Computed values

DFT-LDA run on Hf3Fe2Ni (space group P4/mmm), neutral Ni vacancy, 24-atom cell, from the pure elements (remark: doubtful: it includes the strain energy of another functional's geometry) finished: E_form = 1.71 eV
DFT-LDA run on LiCl (space group P42/mnm), (100) surface, 13.1 Å film finished: computed VBM–CBM gap = 5.50 eV; vs experiment: bulk LiCl (phase not stated): band gap = 9.4 eV (minimum gap)
HISS run on K2NaNbSe4 (space group I-42m, No. 121), (100) slab, 4.0 Å thin film finished: computed direct gap E_g,dir = 3.086 eV
DFT-LDA run on Mn2ZrGe2 (space group I4/mmm, No. 139), (100) slab, 7.5 Å thin film (remark: doubtful: it includes the strain energy of another functional's geometry) finished: surface energy per unit area = 2.69 J/m2
optB88-vdW run on Heusler TiPd2In, (110) slab, 4.5 Å thin film (remark: doubtful: it includes the strain energy of another functional's geometry) finished: surface energy per unit area = 1.29 J/m2
MACE-MPA-0 (machine-learned potential) run on Ca2TaIr4Ga3 (space group C222, No. 21), mercury replacing gallium (4-fold site), site fraction 1/9 finished: energy of substitution = 1.91 eV
r2SCAN+rVV10 run on Na2ScTlCl6 (space group R3, No. 146), neutral chlorine interstitial, calculated in a cell of 40 atoms finished: net spin magnetisation per cell = 1 μB, largest on-site spin moment = 0.264 μB
r2SCAN-L run on Cs4Ca4AsPSb2 (space group I4mm, No. 107) (remark: doubtful) finished: hole effective mass m_h* harmonically averaged over directions = 1.979 m₀
HSE06 hybrid DFT run on Fe4Ge (space group I4/m, No. 87), (110) slab, 13.1 Å thin film finished: mean density of states in a window of roughly ±0.2 eV centred on E_F = 0.376 states/eV per atom, near-E_F spin polarization = -26.16 %, largest on-site spin moment = 3.125 μB
HSE06+D3(BJ) run on SbP (space group P-1), neutral P interstitial, 36-atom cell, Sb-rich (remark: doubtful: it includes the strain energy of another functional's geometry) finished: E_form = 0.23 eV
PET-MAD-S 1.6+D3(BJ) (machine-learned potential) run on HgS (space group P42/mnm), neutral S vacancy, 32-atom cell, Hg-rich finished: E_form = 0.84 eV
r2SCAN meta-GGA run on Ba2Pd6AlSb (space group R-3m, No. 166), (11-20) slab, 13.7 Å thin film (remark: doubtful: the cells may differ in a second way, such as a distortion that only some of them made, so their differences needn't come from the stated change) finished: separation of the film's two opposite outermost atomic planes = 12.59 Å
DFT (PBEsol) run on BaIrRhP2 (space group I-4m2), (100) surface, 5.9 Å film (remark: doubtful: the cells may differ in a second way, such as a distortion that only some of them made, so their differences needn't come from the stated change) finished: WF = 4.11 eV
rVV10 run on NdBr3 (space group Cmcm) finished: magnetization M = 0.75 μB per atom
r2SCAN meta-GGA run on delta-Al3Ni2 (space group P-3m1) finished: mean density of states in a window of roughly ±0.4 eV centred on E_F = 0.257 states/eV per atom
r2SCAN+D3(BJ) run on SiSbTe3 (space group R-3, No. 148) finished: formation energy = -0.14 eV per atom
DFT (PBEsol) run on Ag2GaBO4 (space group I-4, No. 82) finished: incompressibility = 153 GPa
HSE03 run on TaNb12Sb3 (space group Pmmm, No. 47) (remark: doubtful: the average over energy may be far from the value at the Fermi level itself, and can even change the other way) finished: mean density of states in a window of roughly ±0.4 eV centred on E_F = 0.606 states/eV per atom
N12 run on PtSeTe (space group P-3m1, No. 164), neutral platinum vacancy (next to 6 Te), calculated in a cell of 36 atoms finished: mean density of states in a window of roughly ±0.4 eV centred on E_F = 0.422 states/eV per atom
r2SCAN meta-GGA run on Na2RhF6 (space group P-31m, No. 162), neutral fluorine interstitial, calculated in a cell of 27 atoms finished: net spin magnetisation per cell = 4 μB, largest on-site spin moment = 0.891 μB
DFT (PBEsol) run on Sc3Pt2 (space group P-3m1, No. 164) finished: lowest zone-centre optic mode frequency (negative when imaginary) = 95.33 1/cm
rVV10 run on Mo3WTe8 (space group Pm) finished: formation energy = -0.13 eV per atom
DFT-LDA run on HgZnTe2 (space group C222), neutral Te interstitial, 24-atom cell, from the pure elements (remark: doubtful: it includes the strain energy of another functional's geometry) finished: E_form = 1.86 eV
HSE06 hybrid DFT run on Hf2Co3Si4 (space group P21/c, No. 14), (001) slab, 7.2 Å thin film finished: computed VBM–CBM gap = 0.00 eV
DFT (PBEsol) run on Ta2InSe2S2 (space group Imm2, No. 44), (100) slab, 5.1 Å thin film (remark: doubtful) finished: WF = 4.47 eV
r2SCAN meta-GGA run on Ti4MoCo3 (space group P4/mmm, No. 123), (110) slab, 6.4 Å thin film finished: surface energy per unit area = 2.21 J/m2
r2SCAN+D3(BJ)-ATM run on CsRbIn2O2 (space group Cm, No. 8), (010) slab, 5.3 Å thin film (remark: doubtful: the cells may differ in a second way, such as a distortion that only some of them made, so their differences needn't come from the stated change) finished: ionization potential = 2.89 eV
r2SCAN+D4 run on ordered GaAs0.75Sb0.25 (space group Pmm2, No. 25), neutral arsenic vacancy (site 1 of 2), 32-atom cell, chemical potentials of the pure elements (remark: doubtful: it includes the strain energy of another functional's geometry) finished: E_form = 3.80 eV
HSE06 hybrid DFT run on A15 Nb3Si (space group Pm-3n), Mn substituting for Si, 25% Mn finished: mean density of states in a window of roughly ±0.4 eV centred on E_F = 0.681 states/eV per atom
r2SCAN meta-GGA run on Ga3NAsSb (space group Imm2, No. 44), (100) slab, 11.2 Å thin film finished: surface energy per unit area = 0.29 J/m2
HSE06 hybrid DFT run on Rb2CuAuCl6 (space group I4/mmm, No. 139), neutral chlorine-on-gold antisite, calculated in a cell of 40 atoms (remark: doubtful) finished: computed energy separation between the highest filled and lowest empty states = 0.000 eV, largest on-site spin moment = 0.660 μB
r2SCAN meta-GGA run on ordered CaGa0.5Al0.5 (space group Cmcm, No. 63), indium replacing gallium, site fraction 1/8 finished: mean density of states in a window of roughly ±0.4 eV centred on E_F = 0.559 states/eV per atom